Computed values

| Compound | Space group | Case | Theory | Remark | Result |
|---|---|---|---|---|---|
| tetragonal AgCuGa4 | P4/mmm, #123 | point defect Mg_Ag, 1/4 substitution | PET-MAD-S 1.6 (machine-learned potential) | - | substitution energy 0.23 eV |
| Sc2VAsO8 | I-4m2 | - | DFT-r2SCAN | - | elastic constant C33 344.9 GPa; elastic constant C44 57.88 GPa; Poisson's ratio (Hill average) 0.323; longitudinal speed of sound in a polycrystal 7.859 km/s; transverse speed of sound in a polycrystal 4.020 km/s; elastic Debye temperature 590.2 K |
| monoclinic SrMg8Zn4 | C2/m, #12 | neutral point defect V_Mg (12-fold site), 26-atom host supercell, chemical potentials taken from the elemental phases | DFT-r2SCAN | - | defect formation energy 1.08 eV |
| Co2Zn2SnGe | Amm2 | - | DFT-r2SCAN | - | volume 15.6 Å³ per atom |
| NbTa3C2 | C2/m | - | TPSS | doubtful: it includes the strain energy of another functional's geometry | energy of formation -0.65 eV per atom |
| monoclinic Pt2Ni6Ge3Si5 | Pm, #6 | neutral point defect V_Si (site 4 of 5), 32-atom simulation cell | AM05 | - | density of states within about 0.4 eV of the Fermi level 0.327 states/eV per atom |
| tetragonal Mg2AuSn | P4/mmm, #123 | point defect Ag_Au, 1/8 substitution | DFT-r2SCAN | - | density of states within about 0.4 eV of the Fermi level 0.311 states/eV per atom |
| tetragonal Ir2CuZn5 | I4/mmm, #139 | point defect Rh_Ir, 1/8 substitution | PBEsol+DMFT | - | largest lasting moment of a d shell in the paramagnet 0.045 μB; largest instantaneous moment of a d shell 0.986 μB |
| trigonal Hg4Mg8TeS7Se4 | P3m1, #156 | - | DFT-PBEsol | - | energy of formation -0.92 eV per atom |
| trigonal CoNi2Ga6 | P-3m1, #164 | (10-10) face, 13.8 Å thick film | MACE-MPA-0 (machine-learned potential) | - | surface energy 1.20 J/m² |
| orthorhombic NbMoSe4 | Pmma, #51 | - | r²SCAN+D3(BJ) | - | energy of formation -0.85 eV per atom |
| monoclinic WPt3Ni | C2/c, #15 | - | SevenNet-0 (machine-learned potential) | - | volume 14.7 Å³ per atom |
| Ca2PN3 | Cmce | - | DFT-HSE06 | - | calculated smallest direct gap 3.927 eV |
| orthorhombic BaSr2Zn4 | Immm, #71 | (1 0 0) face, 11.0 Å thick film | DFT-PBEsol | - | density of states within about 0.2 eV of the Fermi level 0.907 states/eV per atom |
| tetragonal Sc2Cu4Ga3Al | P-4m2, #115 | point defect Ni_Cu (site 1 of 3), 1/16 substitution | DFT-PBEsol | - | density of states within about 0.4 eV of the Fermi level 0.535 states/eV per atom |
| rhombohedral Hf3Rh4In | R-3m, #166 | neutral point defect Hf_Rh (8-fold site), 32-atom simulation cell | DFT-r2SCAN | - | density of states within about 0.4 eV of the Fermi level 0.680 states/eV per atom |
| tetragonal RuCo2Ni3Al6 | I4mm, #107 | neutral point defect V_Al (site 3 of 3), 24-atom simulation cell | DFT (LDA) | - | density of states within about 0.4 eV of the Fermi level 0.519 states/eV per atom; net spin moment of the cell 0.002 μB; largest spin moment on one atom 0.001 μB |
| YZn2Ga | - | (10-10) surface slab, ca. 7 Å thick, in the ordered crystal's own setting | DFT-r2SCAN | doubtful | density of states within about 0.2 eV of the Fermi level 0.444 states/eV per atom |
| monoclinic LaSc3Lu4S12 | Pm, #6 | - | PET-OMAD-S (machine-learned potential) | - | energy of formation -1.85 eV per atom |
| cubic barium zirconate | Pm-3m, #221 | point defect Gd_Ba, doped with 12.5% gadolinium | DFT-r2SCAN | doubtful | net spin moment of the cell 6.73 μB; largest spin moment on one atom 6.824 μB |
| trigonal NbW2 | P-3m1, #164 | (10-10) face, 11.7 Å thick film | DFT-PBEsol | - | surface energy 3.63 J/m² |
| trigonal Li3CeSb2 | P-3m1, #164 | - | DFT-PBEsol | doubtful: the moment doesn't fit the electron count, so bands are partly filled on this k-mesh | largest spin moment on one atom 0.874 μB |
| tetragonal Ba2YAg3Bi4 | P-4m2, #115 | neutral point defect V_Bi (site 1 of 3), 30-atom host supercell, chemical potentials taken from the elemental phases | r²SCAN+SOC | doubtful: it includes the strain energy of another functional's geometry | defect formation energy 0.75 eV |
| cubic MgScCu2 | Fm-3m, #225 | (1 1 0) face, 4.5 Å thick film | DFT-PBEsol | - | surface energy 1.32 J/m² |
| tetragonal La2Ag3GaAl4 | P-4m2, #115 | point defect Cd_Ga, 1/4 substitution | PET-MAD-S 1.6 (machine-learned potential) | - | substitution energy 0.56 eV |
| cubic CaMgAl4 | F-43m, #216 | - | DFT-r2SCAN | - | density of states within about 0.4 eV of the Fermi level 0.442 states/eV per atom |
| Ag2TcBr6 | R-3 | - | DFT-r2SCAN | - | density of states within about 0.2 eV of the Fermi level 1.056 states/eV per atom |
| monoclinic Ta3Nb2VC6 | C2/m, #12 | - | PET-OMat-S (machine-learned potential) | - | volume 11.0 Å³ per atom |
| KIrS2 | R-3m | (11-20) surface, 9.3 Å film | HSEsol | - | electron affinity 2.89 eV |
| Ni6Ge2Si | P-62m | - | optPBE-vdW | doubtful: it includes the strain energy of another functional's geometry | energy of formation -0.33 eV per atom |
| AsS2 | C2 | sheet, 2 layers | rVV10 | doubtful: the cells may differ in a second way, such as a distortion that only some of them made, so their differences needn't come from the stated change | ionization potential 5.63 eV |
| Zr2RuGa3 | P63/mmc | neutral Ru-on-Zr antisite, 36-atom cell, from the pure elements | PET-MAD-S 1.6 (machine-learned potential) | - | defect formation energy 1.46 eV |